DFT (r2SCAN) gives a two-dimensional crystal of β-GaSe (P63/mmc, No. 194) (3L) an electron affinity χ of 3.82 eV. When GaSe (phase not stated) is measured, the electron affinity is 3.35 eV.
PBEsol+D3 predicts that a (110) slab of thortveitite-type In2Ge2O7 (d_slab = 5.3 Å) has an electron affinity χ of 5.85 eV.